compound	space group	system	method	remark	specific surface energy [J/m^2]
BaGd2O4	Pnma	(001) surface	r²SCAN	-	0.8
monoclinic Cs2RbTe3(11-1) surface	C2/m, monoclinic	-	r²SCAN	-	0.1
tetragonal ordered ZnTe0.5Se0.5(112) surface	P-4m2, tetragonal	-	r²SCAN+rVV10	-	0.5
HfCrB4	Cmmm	(221) surface	GGA-PBEsol	-	2.7
wurtzite-derived MgGeN2(120) surface	-	-	GGA-PBEsol	-	1.9
UMn	Fd-3m	(211) surface	r²SCAN	-	2.1
ilmenite-type NaNbO3(10-14) surface	R-3, rhombohedral	-	r²SCAN	-	0.6
orthorhombic Ba2Pt3Ge5(211) surface	Ibam, orthorhombic	-	r²SCAN	perhaps lowered by a distortion	0.8